Simulation summary

## cubic ZnAgCa₂ in Fm-3m
DFT (r2SCAN) results
atomic volume: 24.7 Å³ per atom

## Li2MgAs2 in P-421m
HSEsol results
atomic volume: 20.0 Å³ per atom